Calculated properties

Ca₅TeSe₄ (Immm) by PBEsol -> harmonic mean of the directional hole effective masses 0.386 m0, Voigt–Reuss–Hill shear modulus 32.34 GPa, isotropic Young's modulus in the Voigt–Reuss–Hill (VRH) scheme 79.55 GPa, Voigt-Reuss-Hill Poisson ratio ν_VRH 0.230, longitudinal wave speed cL in a polycrystal 4.775 km/s